First-principles data

GGA-PBEsol predicts that the neutral Vac_Al defect (site 3 of 4) in ordered Ba₀.₂₅Ca₀.₇₅Al₂ in R3m, rhombohedral (48-atom supercell, elemental reference states) has an E_f of 1.33 eV.
PBEsol+SOC predicts that NiAsO4 in I41md has a maximum local spin moment of 0.785 μB and a largest absolute orbital contribution to an atom's magnetic moment of 0.074 μB.
HSE predicts that Mg2La4HgSn in Pmmm has a θ_D from elastic constants of 208.8 K.
r²SCAN predicts that NaTaBr₆ in C2/m, monoclinic (remark: doubtful) has an effective mass of electrons of 1.49 mₑ.
vdW-DF3-opt1 predicts that the (110) surface of TlInF₃ in C2/m, monoclinic (d_slab = 4.2 Å) has an electron affinity χ of 3.55 eV.
r²SCAN predicts that AuSnAs in P3m1, trigonal has a DOS near E_F (about ±0.2 eV) of 0.461 states/eV per atom and a mean Fermi velocity ⟨v_F⟩ of 9.372 10⁵ m/s.
GGA-PBEsol gives the (001) surface of TiW₂ in I4/mmm, tetragonal (d_slab = 4.7 Å) a surface formation energy of 4.22 J/m².
GGA-PBEsol predicts that Ca3AuIn3Ge2 in P-62m has a DOS near E_F (about ±0.4 eV) of 0.234 states/eV per atom.
HSE gives a neutral Ca-on-Li antisite in LiCaAs in P4/nmm (24-atom cell) a calculated widest band gap in the vicinity of the Fermi level of 1.794 eV and a calculated ε(lowest unoccupied) − ε(highest occupied) of 0.000 eV.
r²SCAN+SOC gives the (100) surface of NbW₄Mo in C2/m, monoclinic (d_slab = 7.8 Å) a surface formation energy of 3.72 J/m².
r²SCAN gives Na substituting for V in B2 VRu in Pm-3m (1 in 16) an energy of substitution of 1.47 eV.
r²SCAN predicts that the Fe_Ta defect (14-fold site) in Ta₂Se in P4/nmm, tetragonal (substituted fraction x = 1/16) has a DOS near E_F (about ±0.4 eV) of 0.555 states/eV per atom, a spin polarization ratio near the Fermi energy of 3.12 %, a total magnetization of the cell of 3.597 μB and a maximum local spin moment of 2.788 μB.